DFT results

hydroxyl-covered (-111) face of monoclinic-phase HfO2 with 2.3 singly coordinated and 2.3 bridging OH species per nm², full inhibitor layer of (dimethylamino)trimethylsilane (bound by SiMe3(NMe2) + H* → SiC3H9* + C2H7N), 1.31 nm² slab cell, inhibitor loading 3.1 molecules/nm²; HSE06-D3(BJ)//r2SCAN+rVV10 (remark: r2SCAN+rVV10 missed its lab check on layers' densities and losses); mean reaction energy, ΔE_rxn, per molecule -1.16 eV